DFT results

At the PET-OMAD-S (machine-learned potential) level, YGaN2 in P3m1 shows a min. optical phonon freq. at Γ (imag. as negative) of 56.02 1/cm.
According to PBEsol, TaZrW2C4 in P2/m has a min. optical phonon freq. at Γ (imag. as negative) of -89.07 1/cm.
At the MACE-MPA-0 (machine-learned potential) level, MnFe3PdNi3 in Imm2 shows a min. optical phonon freq. at Γ (imag. as negative) of 119.4 1/cm.
According to SevenNet-l3i5 (machine-learned potential), BaNi2Ga5 in Immm has a min. optical phonon freq. at Γ (imag. as negative) of -38.24 1/cm.
At the MACE-MPA-0 (machine-learned potential) level, V5RhZn2 in P-4m2 shows a min. optical phonon freq. at Γ (imag. as negative) of 80.32 1/cm.
According to MACE-MPA-0 (machine-learned potential), Co3Pt2Pd2Ni in P-4m2 has a min. optical phonon freq. at Γ (imag. as negative) of 90.00 1/cm.
At the MACE-MPA-0 (machine-learned potential) level, CuAuIn3 in P2/m shows a min. optical phonon freq. at Γ (imag. as negative) of 26.57 1/cm.
According to SevenNet-0 (machine-learned potential), InPbTe2 in P4/mmm has a min. optical phonon freq. at Γ (imag. as negative) of 29.93 1/cm.
At the PBEsol level, Rb4HClBr2 in P2/m shows a min. optical phonon freq. at Γ (imag. as negative) of 34.39 1/cm, an average ε∞ of 2.614 and an orientationally averaged refractive index in the long-wavelength limit of 1.617.
At the rVV10 level, C6H8O2 in C2/c (pressurized to 8 GPa) shows a min. optical phonon freq. at Γ (imag. as negative) of 73.92 1/cm.
According to rVV10, C32H16O6 in P21/c has a min. optical phonon freq. at Γ (imag. as negative) of 11.14 1/cm.
According to SevenNet-l3i5 (machine-learned potential), Sn2ZnO2Cl2 in C2/m has a min. optical phonon freq. at Γ (imag. as negative) of 52.67 1/cm.